{"compound": "interstitial O in amorphous In-Zn oxide (In:Zn = 1:3)", "system": "at a site where it rests at charge 0 as a peroxide ion, with O bonded to Zn at 1.98 Å, Zn at 2.04 Å, Zn at 2.42 Å, and O bonded to Zn at 1.98 Å, Zn at 2.04 Å, Fermi level at the conduction band minimum, against ½O2", "method": "DD-PBE0", "remark": "a learned potential made the glass; not checked against measurements, and a related check on crystals missed; one site in one model; includes a lasting rearrangement of the glass", "E_f (q = -2) [eV]": -1.05}